| compound | symmetry | theory | shear modulus [GPa] | Young's modulus [GPa] |
|---|---|---|---|---|
| GeN4TiZn2 | #7 | r2SCAN meta-GGA | 78 | 203 |
| Hg3IrO6 | R-3 | r2SCAN meta-GGA | 18 | 50 |
| AlC2P | #26 | r2SCAN meta-GGA | 167 | 396 |
| Ag5Al3Zn3 | #160 | r2SCAN meta-GGA | 44 | 116 |
| Mg6Pd3Sn | C2/c | r2SCAN meta-GGA | 32 | 84 |
| P2SSc3 | #71 | r2SCAN meta-GGA | 74 | 180 |
| B2MoTe4 | #187 | r²SCAN+rVV10 | 32 | 77 |
| CoH6K2Li | #225 | r²SCAN+rVV10 | 21 | 52 |
| O3Te | #167 | r2SCAN meta-GGA | 116 | 259 |
| IInTe | #156 | r²SCAN+rVV10 | 9 | 24 |
| half-Heusler BiCoHf | - | r²SCAN+rVV10 | 76 | 193 |
| PbS2Sr | #123 | r²SCAN+rVV10 | 32 | 81 |
| Ga2Si3Se2 | P-3m1 | r²SCAN+rVV10 | 28 | 68 |
| Cr2NiO7 | #14 | r²SCAN+U | 22 | 43 |
| Ag5Li3P8Si4 | #1 | r2SCAN meta-GGA | 37 | 95 |
| SbSeTeTl | #160 | r2SCAN meta-GGA | 18 | 46 |
| LuAu3O6 | C2/m | r2SCAN meta-GGA | 37 | 99 |
| CuGd2MnO6 | #11 | r²SCAN+U | 73 | 193 |
| Rb24Se37Th12 | #1 | r²SCAN+rVV10 | 15 | 39 |
| ordered Cd0.25Zn0.75Sb2 | #5 | r2SCAN meta-GGA | 22 | 57 |
| Zn4Be13S16 | C2 | r2SCAN meta-GGA | 50 | 125 |
| O4Rb4Sn | #14 | r2SCAN meta-GGA | 8 | 23 |
| Sc3Ir4In | Im-3m | r2SCAN meta-GGA | 79 | 209 |
| CoSbSe | #29 | r2SCAN meta-GGA | 85 | 202 |
| BaTiSi2O7 | P4bm | r2SCAN meta-GGA | 63 | 161 |
| Ta2O3F3 | R-3m | r2SCAN meta-GGA | 68 | 180 |
| Ge2W | #139 | r2SCAN meta-GGA | 154 | 365 |
| NiAlSi | Cmce | r2SCAN meta-GGA | 80 | 197 |
| AgAuBa10O24V6 | #147 | r²SCAN+U | 27 | 71 |
| LiSc2CoC4 | Immm | GGA-PBEsol | 98 | 246 |
| Be5Si3Ti4 | #31 | r2SCAN meta-GGA | 113 | 270 |
| Al3HO6Pt2 | #164 | r²SCAN+D4 | 103 | 268 |